{"compound": "trigonal VSn₂S₅Se", "space_group": "P3m1, trigonal", "system": "-2.4% uniaxial strain along [1-100], other dimensions held", "method": "HSEsol", "calculated energy band gap [eV]": 0.00}
{"compound": "ZnSnO2", "space_group": "P4mm", "method": "rSCAN", "remark": "doubtful", "hole effective mass (harmonic mean over directions) [m_e]": 1.501}
{"compound": "tetragonal Na₂YBiSb", "space_group": "P4/nmm, tetragonal", "method": "DFT-PBEsol", "E_form [eV/atom]": -0.25}
{"compound": "matlockite-type bismuth oxybromide", "method": "GW (G0W0 from PBE)", "calculated minimum direct energy gap [eV]": 3.552, "observed": "smallest direct gap = 3.0 eV (293 K, optical absorption)"}
{"compound": "tetragonal Sc₂GaN₃", "space_group": "I4/mmm, tetragonal", "system": "on the lattice of Sc2InN3", "method": "PET-OMat-S (machine-learned potential)", "lowest optical phonon frequency at Γ (imaginary shown as negative) [cm-1]": -124.9}
{"compound": "tetragonal In₅AlP₆", "space_group": "P4̄m2, tetragonal", "method": "HSE06@PBE", "calculated energy band gap [eV]": 1.43}
{"compound": "hexagonal tantalum phosphide", "space_group": "P6̄m2, hexagonal", "method": "DFT-PBE", "D(E) averaged from about 0.2 eV below to about 0.2 eV above E_F [states/eV per atom]": 0.150, "mean magnitude of the group velocity on the Fermi surface [10⁵ m/s]": 4.025}
{"compound": "tetragonal ZrZn₂Ga", "space_group": "P4/mmm, tetragonal", "method": "MACE-MPA-0 (machine-learned potential)", "B_0 [GPa]": 117}
{"compound": "CdZn3S3Se", "space_group": "P3m1", "method": "PET-OMat-S (machine-learned potential)", "lowest optical phonon frequency at Γ (imaginary shown as negative) [cm-1]": 41.65}
{"compound": "cubic Ni₄TiAl₃", "space_group": "Im3̄m, cubic", "system": "on the lattice of Ni4Al3Sn", "method": "DFT-PBEsol", "D(E) averaged from about 0.2 eV below to about 0.2 eV above E_F [states/eV per atom]": 0.632, "isotropic shear modulus μ (Hill approximation) [GPa]": 68.58, "E_VRH [GPa]": 177.5, "single-crystal elastic constant C11 [GPa]": 195.5, "single-crystal elastic constant C12 [GPa]": 117.7, "single-crystal elastic constant C44 [GPa]": 100.2}
{"compound": "rhombohedral perovskite BiAlO₃", "system": "+2.4% uniaxial strain along [0001]", "method": "GLLB-SC", "average electron effective mass [m_e]": 0.43}
{"compound": "monoclinic SnGe₃S₂Se₂", "space_group": "Pm, monoclinic", "system": "+2.4% biaxial strain in the (001) plane, other dimensions held", "method": "PBE0@PBE", "calculated energy band gap [eV]": 2.15}